First-principles data

At the LDA level, monoclinic ordered Sn0.5Ge0.5S0.75Te0.25 [#6] shows a cell volume per atom of 23.3 Å³ per atom.
At the LDA level, a 2D sheet of hexagonal WS2 [#194] (1 monolayer) shows a cleavage energy of 0.20 J/m².